Calculated properties

an O vacancy with added NH near the interface of amorphous SiO2 on β-Ga2O3(-201), 1.0 Å into the β-Ga2O3 from interface 1 by HISS (remark: one site in one model; shallow levels aren't counted; the passivant doesn't stay bonded at the defect; includes a wider rearrangement of the stack; a more oxidized form may be more stable; a charge that is stable in HSE06 wasn't tried in r2SCAN) -> stable charge with the Fermi level at the VBM of β-Ga2O3 6 e, stable charge with the Fermi level at the CBM of β-Ga2O3 0.00 e